hexagonal Al0.75Sc0.25N (layered, basal planes fixed flat) with site occupancies of 4.17% Ca (cation) and 4.17% O (anion), zero stress, one Al34Sc12Ca2N46O2 special quasirandom structure (SQS)
functional: DFT-PBEsol
remark: not checked against measurements
lattice constant a: 3.416 Å
c-axis lattice parameter: 4.305 Å

zb-Zn0.67Mg0.33O:Zr with Zr on 4.17% of cation sites and compensating cation vacancies on 4.17%, zero stress, one Zn28Mg16Zr2O48 special quasirandom structure (SQS)
functional: DFT-r2SCAN
remark: not checked against measurements
lattice constant a: 4.556 Å

layered hexagonal phase of GaN containing zinc at 16.7% and germanium at 16.7% of the cation sites, constrained to stay flat, zero stress, one Ga32Zn8Ge8N48 special quasirandom structure (SQS)
functional: DFT-PBEsol
remark: not checked against measurements
lattice constant a: 3.311 Å
c-axis lattice parameter: 4.720 Å

layered hexagonal (held flat) GaN with Fe on 4.17% of the cation sites, stress-free, one quasi-random Ga46Fe2N48 cell
functional: DFT (LDA)
remark: not checked against measurements
lattice constant a: 3.281 Å
c-axis lattice parameter: 4.667 Å

layered hexagonal phase of AlN containing magnesium at 16.7% and titanium at 16.7% of the cation sites, constrained to stay flat, on a wurtzite-phase (0001) template at -3% epitaxial strain, single quasirandom Al32Mg8Ti8N48 supercell
functional: DFT (LDA)
remark: not checked against measurements
lattice constant a: 3.073 Å
c-axis lattice parameter: 4.494 Å

NbP [I41md], NbAs-type structure
functional: RPBE
a: 3.361 Å
c-axis lattice parameter: 11.487 Å
lab value: a = 3.334, c = 11.378 Å (β, NbAs type)

cubic rocksalt (B1) AlN with beryllium and titanium substituting 4.17% and 4.17% of the cations, respectively, zero stress, one Al44Be2Ti2N48 special quasirandom structure (SQS)
functional: DFT-PBEsol
remark: not checked against measurements
lattice constant a: 4.050 Å

h-BN-like ZnO with 8.33% Ca substitution on the cation sublattice, layers constrained to be planar, on a wurtzite-phase (0001) template at +3% epitaxial strain, single quasirandom Zn44Ca4O48 supercell
functional: r²SCAN+rVV10
remark: not checked against measurements
lattice constant a: 3.369 Å
c-axis lattice parameter: 4.629 Å

perovskite SrHfO3 with 1 C for Hf in 8 formula units, stress-free, space group P1, pseudocubic axes a ≤ b ≤ c
functional: r²SCAN+rVV10
remark: not checked against measurements
a: 4.063 Å
lattice parameter b: 4.068 Å
c-axis lattice constant: 4.079 Å
cell volume divided by the number of formula units: 67.40 Å³
⟨B–X–B⟩ angle (B = octahedral cation, X = bridging anion): 155.6 °
largest deviation of α, β or γ from 90°: 0.9 °

polar orthorhombic (Pca21) Hf0.5Zr0.5O2 with La on 6.25% of the cation sites and H on 3.12% of the anion sites, zero stress, one Hf15Zr15La2O62H2 special quasirandom structure (SQS)
functional: DFT-HSE06
remark: not checked against measurements
lattice constant a: 5.283 Å
lattice constant b: 5.076 Å
c-axis lattice parameter: 5.109 Å

Pca2₁ HfO2 with Ba on 3.12% and Ta on 6.25% of the cation sites, zero stress, one Hf29Ta2BaO64 special quasirandom structure (SQS)
functional: DFT-r2SCAN
remark: not checked against measurements
lattice constant a: 5.267 Å
lattice constant b: 5.050 Å
c-axis lattice parameter: 5.082 Å

layered hexagonal phase of Al0.75Sc0.25N containing calcium at 4.17% and hafnium at 4.17% of the cation sites, constrained to stay flat, zero stress, one Al32Sc12Hf2Ca2N48 special quasirandom structure (SQS)
functional: DFT-r2SCAN
remark: not checked against measurements
lattice constant a: 3.448 Å
c-axis lattice parameter: 4.313 Å

Ruddlesden-Popper Sr5Ti4O13 with 1 Ba for Sr in 2 formula units, stress-free, space group Amm2, the ideal Ruddlesden-Popper cell's axes a ≤ b
functional: r²SCAN+rVV10
remark: not checked against measurements; its symmetry isn't settled
a: 3.906 Å
lattice parameter b: 3.906 Å
c-axis lattice constant: 35.954 Å
cell volume divided by the number of formula units: 274.23 Å³
⟨B–X–B⟩ angle (B = octahedral cation, X = bridging anion): 179.0 °

RuSi [Pm-3m], P = 8 GPa, hydrostatic and constant
functional: DFT-PBEsol
a: 2.885 Å
lab value: RuSi (α, CsCl type, Pm-3m) at ambient pressure: a = 2.9 Å

Sr-Ge codoped zincblende AlN with 16.7% and 16.7% of the cations replaced, respectively, zero stress, one Al32Sr8Ge8N48 special quasirandom structure (SQS)
functional: DFT-PBEsol
remark: not checked against measurements
lattice constant a: 4.569 Å

Zn-Sn codoped zincblende GaN with 8.33% and 8.33% of the cations replaced, respectively, zero stress, one Ga40Zn4Sn4N48 special quasirandom structure (SQS)
functional: DFT-PBEsol
remark: not checked against measurements
lattice constant a: 4.541 Å

Sr-doped polar orthorhombic (Pca2_1) ZrO2 with Sr on 3.12% of cation sites, compensating vacancies on 1.56% and uncompensated vacancies on 1.56% of the O sites, zero stress, one Zr31SrO62 special quasirandom structure (SQS)
functional: DFT (LDA)
remark: not checked against measurements
lattice constant a: 5.217 Å
lattice constant b: 5.017 Å
c-axis lattice parameter: 5.048 Å

cubic rocksalt (B1) AlN with beryllium and silicon substituting 4.17% and 4.17% of the cations, respectively, zero stress, one Al44Be2Si2N48 special quasirandom structure (SQS)
functional: r²SCAN+rVV10
remark: not checked against measurements
lattice constant a: 4.022 Å

AlN:Hf,C (rock salt, Hf cation fraction 2.08%, C anion fraction 2.08%), zero stress, one Al47HfCN47 special quasirandom structure (SQS)
functional: DFT-r2SCAN
remark: not checked against measurements
lattice constant a: 4.060 Å

cubic rocksalt (B1) Al0.75Sc0.25N with magnesium and hafnium substituting 4.17% and 4.17% of the cations, respectively, zero stress, one Al32Sc12Hf2Mg2N48 special quasirandom structure (SQS)
functional: DFT (LDA)
remark: not checked against measurements
lattice constant a: 4.173 Å

h-BN-like GaN with 16.7% In substitution on the cation sublattice, layers constrained to be planar, on a wurtzite-phase (0001) template at -3% epitaxial strain, single quasirandom Ga40In8N48 supercell
functional: DFT-r2SCAN
remark: not checked against measurements
lattice constant a: 3.147 Å
c-axis lattice parameter: 6.053 Å

rutile-type TiO2 with 2 substitutional W and 1 vacancy, both on the Ti sublattice, per 16 formula units, lowest arrangement found, stress-free, space group Fmmm, the ideal rutile cell's axes a ≤ b
functional: DFT (LDA)
remark: not checked against measurements
a: 4.578 Å
lattice parameter b: 4.578 Å
c-axis lattice constant: 2.914 Å
cell volume divided by the number of formula units: 30.53 Å³
largest deviation of α, β or γ from 90°: 0.4 °

zinc-blende phase of AlN in which magnesium substitution for 6.25% of the cations is compensated by vacancies on 2.08% of the nitrogen sublattice, zero stress, one Al45Mg3N47 special quasirandom structure (SQS)
functional: r²SCAN+rVV10
remark: not checked against measurements
lattice constant a: 4.393 Å

Mg-Sn codoped zincblende AlN with 25% and 25% of the cations replaced, respectively, zero stress, one Al24Mg12Sn12N48 special quasirandom structure (SQS)
functional: DFT-r2SCAN
remark: not checked against measurements
lattice constant a: 4.590 Å

rock salt Al0.75Sc0.25N with Zn on 4.17% of the cation sites and Hf on 4.17% of the cation sites, stress-free, one quasi-random Al32Sc12Hf2Zn2N48 cell
functional: DFT-PBEsol
remark: not checked against measurements
lattice constant a: 4.208 Å

Ce-doped polar orthorhombic HfO2 (Pca2₁) with Ce on 12.5% of cation sites, (001)-oriented film at -2% biaxial strain, single Hf28Ce4O64 special quasirandom structure
functional: DFT-PBEsol
remark: not checked against measurements
lattice constant a: 5.160 Å
lattice constant b: 4.970 Å
c-axis lattice parameter: 5.177 Å

Nb5B6 [Cmmm], a < b setting
functional: RPBE
a: 3.173 Å
lattice parameter b: 22.9452 Å
c-axis lattice parameter: 3.3263 Å

layered hexagonal (held flat) GaN with Be on 4.17% of the cation sites and Si on 4.17% of the cation sites, stress-free, one quasi-random Ga44Be2Si2N48 cell
functional: DFT-PBEsol
remark: not checked against measurements
lattice constant a: 3.274 Å
c-axis lattice parameter: 4.729 Å

(Y, Cl) co-doped rutile TiO2 with 1 Y replacing Ti and 1 Cl replacing O in 16 formula units, most stable ordering identified (Cm), optimized at zero stress, undistorted rutile axes labeled so that a ≤ b
functional: r²SCAN+rVV10
remark: not checked against measurements; the rutile cell can't hold a distortion that may lower it
a: 4.675 Å
lattice parameter b: 4.675 Å
c-axis lattice constant: 3.003 Å
cell volume divided by the number of formula units: 32.77 Å³
largest deviation of α, β or γ from 90°: 2.9 °